Simulation summary

Pt₆SbAsTe₂ [R3m] | r²SCAN+D4 | rigidity modulus 26 GPa | E-modulus 71 GPa
KMgHF2 [Pmma] | r²SCAN+rVV10 | density ρ 2.73 g/cm³ | formation energy with respect to competing phases 13 meV/atom | cohesive energy of the solid 3.90 eV per atom